DFT-PBEsol predicts that Ga5N4Sb in Cm (remark: without LO-TO splitting) has a highest optical phonon frequency at Γ of 593 cm-1.
DFT-PBEsol predicts that Cu3C in P6_322 (remark: without LO-TO splitting) has a highest optical phonon frequency at Γ of 636 cm-1.